Ba$_{2}$CeThO$_{6}$ (No. 14) by DFT (r2SCAN) => hull distance 8 meV atom⁻¹, energy of cohesion 6.63 eV/atom, crystallographic density D$_{x}$ 6.96 g cm⁻³, ΔE$_{f}$ with SOC -3.527 eV/atom
SrRu$_{2}$AsP (No. 107) by DFT (r2SCAN) => occupation n_3p per P atom 3.6, mean energy of the filled phosphorus 3p states measured from the Fermi level -4.55 eV
CaPtTeO6 (P-31c) by DFT (r2SCAN) => valence-band hole effective mass within the ab plane 4.4 m_e, effective hole mass along the crystallographic c axis 4.8 m_e
ScPt$_{9}$Al$_{2}$ (No. 123) by DFT (r2SCAN) => ΔH$_{f}$ -0.85 eV/atom
Pt$_{2}$SnBi (No. 59) by DFT (r2SCAN) => density of states at the Fermi level 0.42 per eV per atom
Fr$_{2}$CuCr$_{4}$O$_{14}$·2H$_{2}$O (No. 2) by r2SCAN+U => shortest O–H distance 0.98 Å, shortest Cr–O distance 1.58 Å, shortest Cu–O distance 1.92 Å, shortest Fr–O distance 3.06 Å
La6Sb3AsP2 (C2/m) by r2SCAN+rVV10 => worst-axis ρ$_{0λ}$ 228 ×10⁻¹⁶ Ω m²
MgRuAl$_{4}$ (No. 51) by DFT (r2SCAN) => magnitude of C$_{Q}$(Ru) 47.1 MHz, highest Ru NQR frequency 14.1 MHz
Ca4PtAg3 (Pm) by DFT (r2SCAN) => interband imaginary permittivity ε″ at 3 eV 5.3, interband imaginary permittivity ε″ at 5 eV 3.3
Pt2SnO6 (C2/m) by r2SCAN + spin-orbit coupling => r2SCAN-calculated gap including spin-orbit effects 1.94 eV
Sc$_{4}$SbTe$_{2}$Se (No. 10) by DFT (r2SCAN) => abs. cross section per particle volume (small sphere in water, 400–700 nm) 16 μm²/μm³, abs. cross section per particle volume (small sphere in water, 700–1350 nm) 13 μm²/μm³
K(NH3)2Br (C2/c) by r2SCAN+rVV10 shifted to the HSE06 gap => direct optical absorption onset E$_{onset}$ at 1 μm⁻¹ 5.42 eV, theoretical absorption onset relative to the band gap 0.06 eV, direct optical absorption onset E$_{onset}$ at 10 μm⁻¹ 6.18 eV, coefficient of direct absorption for 589 nm light 0.00 per μm, ideal solar conversion efficiency of a 0.5 micron thick PV cell without phonon-assisted absorption 0.0 %
CeMn3Cr4O12 (Im-3) by r2SCAN+U => electron effective mass 3.90 m_e
Ta$_{2}$Rh$_{2}$GaSb (No. 122) by DFT (r2SCAN) => avg. Bader vol. (Ta) 15.6 Å^3, avg. Bader vol. (Rh) 20.8 Å^3, avg. Bader vol. (Ga) 16.1 Å^3, avg. Bader vol. (Sb) 22.1 Å^3
SnSbO$_{4}$ (No. 65), 119Sn Mössbauer spectrum by DFT (r2SCAN) => δ$_{IS}$ (Sn, rel. to CaSnO$_{3}$ or SnO$_{2}$) 0.23 mm/s, quadrupole splitting (QS) at the Sn site -0.59 mm/s, V$_{zz}$ at the Sn nucleus 6.69 ×10²¹ V/m², quadrupole asymmetry parameter for tin 0.64
PrRh₂Si₂ (I4/mmm) by DFT (r2SCAN) => intensity reflection coefficient at 450 nm 39 %, intensity reflection coefficient at 550 nm 49 %, intensity reflection coefficient at 633 nm 53 %, intensity reflection coefficient at 650 nm 54 %